{"compound": "wurtzite-structured Al0.75Sc0.25N(0001) thin film with titanium-terminated TiB2(0001) top and bottom electrodes shorted together", "system": "8 cation planes thick, ordered alloy with zigzag chains of the rarer cation, AlB2-type TiB2 strained to fit the film, abrupt single-domain model", "method": "PBEsol on r²SCAN+rVV10 geometries", "remark": "the same calculation in r2SCAN+rVV10 missed its lab check; the electrode is strained by up to 6.8%; includes any change in the interface's bonding", "change in electron Schottky barrier height on polarization reversal (P away from minus toward the electrode) [eV]": -0.38}
{"compound": "a free-standing (100) film of 3 cation layers cut from θ (C2/m) Al2O3", "system": "indexed on a 11.8 × 2.9 × 5.6 Å cell, bare", "method": "r²SCAN+rVV10", "remark": "the same calculation in HSE06 missed its lab check; the k-mesh can miss a band edge", "bulk-based ionization potential (IP) of the surface with higher E_vac [eV]": 9.66, "ionization energy from the bulk VBM at the surface with the lower vacuum level [eV]": 7.01}
{"compound": "hydroxylated (010) surface of β-Ga2O3 with terminal and bridging OH densities of 5.8 and 5.8 nm⁻², respectively", "system": "reaction O-H* + (O)2GaEt* → (O)3Ga* + C2H6 (later ligand exchange; following O-H* + GaEt3 → O-GaEt2* + C2H6 and then O-H* + O-GaEt2* → (O)2GaEt* + C2H6; the grafted Ga is bonded to two O and two OH of the surface), 1.37 nm² cell", "method": "transition-state theory on ωB97M-V//r²SCAN+rVV10", "remark": "r2SCAN+rVV10 missed its lab check on barriers", "log10 k (k in s⁻¹) at 100 °C": -8.6, "log10 k (k in s⁻¹) at 200 °C": -4.0, "log10 k (k in s⁻¹) at 300 °C": -1.1, "log10 k (k in s⁻¹) at 400 °C": 1.0}
{"compound": "one Pd atom on free-standing monolayer 1H-MoTe2 with one Mo vacancy", "method": "r²SCAN+rVV10", "remark": "not checked against measurements; a trap on the path costs more to leave; leaving the opening costs more", "energy barrier for passing through the monolayer from the landing site [eV]": 0.18}
{"compound": "atomic N adlayer on Al-terminated Al3Ti(110)", "system": "1.4 nm² cell", "method": "rev-vdW-DF2", "remark": "not checked against measurements", "mean formation energy per adsorbate at 0.7 per nm², against N2(g) [eV]": -1.36}
{"compound": "a-Ta2O5 with an OH site density of 4.7 sites/nm²", "system": "H2 adsorbed on a full inhibitor layer of acetylacetone (enol) (bound by Hacac + OH* → C5H7O2* + H2O; 3.1 per nm²), 1.27 nm² cell, gas at 10 Pa", "method": "transition-state theory on HSE06-D3(BJ)//r²SCAN+rVV10", "remark": "r2SCAN+rVV10 missed its lab check on layers' densities and losses; one patch of a glass that a learned potential made; the slab has a lower form", "base-10 logarithm of the equilibrium fractional coverage of the intact adsorbate at 250 °C, without reactions": -7.1}
{"compound": "tetragonal (P42/nmc) HfO2 with La on 6.25% of the cation sites and Ta on 6.25% of the cation sites", "system": "clamped to the polar phase's (001) plane at -2% biaxial strain, in its own lowest orientation, one quasi-random Hf28La2Ta2O64 cell", "method": "DFT (PBEsol)", "remark": "not checked against measurements; the tetragonal cell is distorted, and is tetragonal only on average", "pseudocubic lattice parameter, shortest axis [Å]": 4.955, "intermediate pseudocubic lattice parameter [Å]": 5.146, "longest pseudocubic lattice constant [Å]": 5.297}
{"compound": "gaseous WCl5(NH2Me)", "method": "PBE0-D3(BJ)", "shortest W–Cl bond distance between the central atom and a ligand [Å]": 2.260, "maximum centre–ligand W–Cl bond distance [Å]": 2.319, "W-L bond length (L bound through N) [Å]": 2.267, "intrinsic atomic orbital (IAO) charge of the central W atom [e]": 1.28, "q(W) of the central atom from Bader analysis [e]": 2.38}